tetragonal InPd₂Yb₂ (space group P4/mbm, tetragonal), Cd on the In site, substituted fraction x = 1/6
functional: PBEsol
substitutional energy: 0.3 eV

TiMoS2Te2 (space group P-6m2), In substituting for Mo, 1 in 4
functional: vdW-DF-cx
remark: doubtful: it includes the strain energy of another functional's geometry
substitutional energy: 3.2 eV

LaScTiIr2 (space group I-4m2), Lu substituting for Sc, 1 in 5
functional: HSE06
substitutional energy: 0.5 eV

hexagonal Ge₃Ti₅ (space group P6₃/mcm, hexagonal), Mn on the Ge site, substituted fraction x = 1/12
functional: r2SCAN
substitutional energy: 2.6 eV

tetragonal AgCd₂GaTe₄ (space group I4̄2m, tetragonal), Al on the Ga site, substituted fraction x = 1/4
functional: optB88-vdW
remark: doubtful: it includes the strain energy of another functional's geometry
substitutional energy: -0.6 eV

tetragonal Os₂Si₂Yb (space group I4/mmm, tetragonal), Ge on the Si site, substituted fraction x = 1/10
functional: PBEsol
substitutional energy: 0.7 eV

monoclinic S₅SeSn₄Te₂ (space group Pm, monoclinic), As on the S site (site 5 of 5), substituted fraction x = 1/10
functional: optPBE-vdW
remark: doubtful: it includes the strain energy of another functional's geometry
substitutional energy: 1.0 eV

Ti2ZnN (space group P63/mmc), Sb substituting for Zn, 1 in 8
functional: PBEsol
substitutional energy: -1.3 eV

tetragonal Ag₂AsInTe₄ (space group I4̄, tetragonal), Bi on the As site, substituted fraction x = 1/4
functional: TM
substitutional energy: -0.7 eV

trigonal AsGaInSb (space group P3m1, trigonal), Cd on the In site, substituted fraction x = 1/9
functional: SCAN+rVV10
remark: doubtful: it includes the strain energy of another functional's geometry
substitutional energy: 0.5 eV

tetragonal Cs₂I₄Te (space group I4/mmm, tetragonal), Sb on the Te site, substituted fraction x = 1/4
functional: PET-OMat-S (machine-learned potential)
substitutional energy: 0.1 eV

monoclinic GeKLaSe₄ (space group P2₁, monoclinic), Br on the Se site (site 4 of 4), substituted fraction x = 1/16
functional: PBEsol
substitutional energy: 0.2 eV